First-principles data

According to DFT (r2SCAN), Hf2CrMn3 intermetallic (space group R-3m) (remark: doubtful) has an electronic density of states near the Fermi level (within about 0.4 eV) of 0.609 states/eV per atom, a spin polarization P close to the Fermi level of 9.35 % and a maximum local spin moment of 2.134 Bohr magnetons.
At the r2SCAN+SOC level, BaCaGa2Si2 (space group P63/mmc) shows an electronic density of states near the Fermi level (within about 0.4 eV) of 0.367 states/eV per atom.